Simulation summary

Compound & Symmetry & System & Theory & Remark & H₂O dissociation final-state energy EFS (adjacent fragments, ML potential energies and geometries) [eV] \\
\hline
Ru3Rh & C2/m & (001) surface & PET-MAD, on structures that it relaxed and DFT didn't & on (001), next to Rh and Ru & -0.41 \\
(101)-oriented anatase-type zirconia surface & - & - & PET-MAD, on structures that it relaxed and DFT didn't & on (101), O next to Zr, H to O & -0.81 \\
(103)-oriented NiPd₄Pt₈Al surface & P4/mbm, #127 & - & PET-MAD, on structures that it relaxed and DFT didn't & on (103), O next to Al and Pt, H to Pt & -0.72 \\
(100)-oriented Ta₁₀NbPd surface & P4/mmm, #123 & - & PET-MAD, on structures that it relaxed and DFT didn't & on the Ta5Pd side of (100), next to Ta & -2.74 \\